Simulation summary

anti-CdCl2-type Cs2O (space group R-3m, rhombohedral), ε_biax = -1.2% in the (0001) plane; MACE-MPA-0 (machine-learned potential); strain-induced change in total energy: 0.423 meV atom⁻¹; average in-plane stress (tensile positive): -0.342 GPa
Pd (space group R-3m); MACE-MPA-0 (machine-learned potential) (remark: without LO-TO splitting); highest-frequency Γ mode without LO–TO splitting: 174 cm^-1
ZrTiGe2 (space group R-3m, rhombohedral); vdW-DF-cx; DOS within ~0.2 eV of EF: 0.257 states/eV per atom; ΔE relative to P-6m2: -9.92 meV atom⁻¹
rock-salt LaS, P = 1 GPa; r2SCAN+D4; DOS within ~0.2 eV of EF: 0.539 states/eV per atom; Fermi velocity averaged over the Fermi surface: 7.388 10⁵ m/s
NaLaHf2O6 (space group Fm-3m, cubic); r2SCAN; calculated energy gap: 3.34 eV
Heusler TiRu2Al (space group Fm-3m, cubic); MACE-MPA-0 (machine-learned potential); aggregate compressional wave velocity VP: 6.474 km s⁻¹; aggregate shear-wave velocity VS: 3.599 km s⁻¹; elastic-constant Debye temperature TD: 492.2 K
Ni21B6Sn2 (space group Fm-3m); PBE; total magnetic moment per atom: 0.01 μ_B/atom
NaScSn2O6 (space group I-42m, tetragonal); PBE; calculated min. direct gap: 1.558 eV